Simulation summary

rev-vdW-DF2 predicts that AlNi3Te4Br4 [P1] (remark: doubtful: the cell and its end members may not have kept one structure) has a mixing energy relative to NiTeBr and AlTeBr in the C2/m structure of 19.58 meV atom⁻¹.